First-principles data

formula, symmetry, case, functional, remark, surface energy [J/m2]
W-Ir compound WIr₄, "R-3m, #166", (0001)-oriented surface, r2SCAN meta-GGA, -, 2.00
hcp Sc, P63/mmc, (10-11) surface, r²SCAN+rVV10, -, 1.44
tantalum digermanide(210) slab, "Pnma, #62", -, r2SCAN meta-GGA, perhaps lowered by a distortion, 1.47
tantalum nitride (Ta₅N₆), "P6₃/mcm, #193", (11-21)-oriented surface, DFT (PBEsol), -, 2.48